With RPBE ΔSCF on r2SCAN+rVV10 geometries, we obtain for a surface Ir atom (bonded to 9 Ir, and to C of the adsorbate; 0.2 Å above the adsorbate-free surface's top heavy atom) beside intact adsorbed COS on clean Ir(111) surface (coverage 0.98 per nm²) (remark: its lab check passed, but had no case like this; at best metastable, as a reacted form is lower) a core-level Ir 4f7/2 binding energy (from the Fermi level, calibrated to one measured line) of 60.87 eV and a core-level Ir 4f7/2 binding-energy shift (relative to the substrate's own line) of 0.07 eV.